Calculated properties

compound, system, theory, remark, absolute electrostatic potential energy difference between the vacuum regions on either side of the slab [eV]
isolated slab with 6 metal-atom layers built from bulk ferroelectric Pca21 Hf0.5Zr0.5O2 in the (010) orientation, "polar axis: c, cation order: alternating Hf/Zr planes, added O (as peroxide): 2 per face per 27 Å² cell", r2SCAN on r2SCAN+rVV10 geometries, not checked against measurements, 1.18